Computed values

trigonal Si25C23 (space group #156), neutral Si-site vacancy (VSi), Si-rich limit / r2SCAN meta-GGA / formation energy -0.8 eV
triclinic W2Sb4O13 (space group #1), neutral O-site vacancy (VO), O-rich limit / r2SCAN+U / formation energy 1.3 eV
CaPbTe2 (space group I41/amd), neutral Te vacancy, Te-rich / r2SCAN+rVV10 / formation energy 3.3 eV
orthorhombic Zr3AgHg2 (space group #65), neutral Hg-site vacancy (VHg), Hg-rich limit / r2SCAN meta-GGA / formation energy 2.4 eV